DFT results

Crystal, Case, Functional, Remark, Isotropic hyperfine interaction with the indium-115 nucleus [MHz], Smallest-magnitude principal value of the ¹¹⁵In hyperfine tensor [MHz], Principal ¹¹⁵In hyperfine coupling constant of intermediate magnitude [MHz], Principal hyperfine parameter A_ii of ¹¹⁵In (largest in magnitude) [MHz]
amorphous InGaZnO4 generated with a cooling rate of 3 K/ps, "In atom (neighbours O at 2.03, 2.11 and 2.18 Å; H at 1.77 Å; nearest metal In at 3.06 Å; 1.77 Å from the defect) at an O vacancy holding one H (charge 0; as H on metal; the missing O was bonded to 3 In; nearest metals In at 2.1 Å, In at 2.1 Å, In at 2.2 Å, Zn at 2.9 Å and Ga at 3.5 Å)", r2SCAN, not checked against measurements; a learned potential made the glass; it may ionize in a larger cell; this method's Ga and In couplings were 30 to 70% too small in two measured radicals; the isotropic part lacks core polarization; this form is never the stable one in HSE06, 425, 389, 391, 494